Computed values

ordered HgS$_{0.5}$Se$_{0.5}$ (I-42d), $\mathrm{As_{Se}}$, 1/10 substitution by HSE → substitutional energy 1.6 eV